Simulation summary

Crystal, Space group, Case, Functional, Calculated energy band gap [eV]
Zr3C4, Immm, -, optB88-vdW, 0.0
Ca3HfTiO7, I4mm, at 12 GPa, TASK, 2.8